S on Si's site with added H near the interface of pseudomorphic Si0.75Ge0.25 on Si(001), 3.4 Å from interface 1 on the Si side by HSE06 (remark: one site in one model; this method missed its lab check) → Et − Ev (+1/0), Si0.75Ge0.25 0.77 eV
Si monovacancy in the vicinity of the Si0.75Ge0.25(110)/SiO2 interface with Si0.75Ge0.25 biaxially strained to the Si lattice parameter, depth in Si0.75Ge0.25 = 6.5 Å relative to interface 2, first-shell neighbours 2×Ge, 2×Si by TASK (remark: one site in one model; one charge is only metastable; the same calculation in HSE06 missed its lab check) → Et − Ev (+2/+1), Si0.75Ge0.25 -0.59 eV, Et − Ev (+1/0), Si0.75Ge0.25 -0.43 eV
near-interface hydrogen interstitial in HfO2/SiO2/strained Si0.75Ge0.25(001) (lattice-matched in plane to Si), 3.7 Å into the Si0.75Ge0.25 from interface 1, the upper (001) face of Si0.75Ge0.25 against SiO2, bonded to 2 Si at charge +1, bonded to 1 Si at charge -1 by TASK (remark: one site in one model; the same calculation in HSE06 missed its lab check) → Et − Ev (+1/0), Si0.75Ge0.25 0.33 eV, Et − Ev (0/-1), Si0.75Ge0.25 0.58 eV